Bi2SeS2 (R-3m) by r2SCAN+D4 => enthalpy of formation -0.41 eV/atom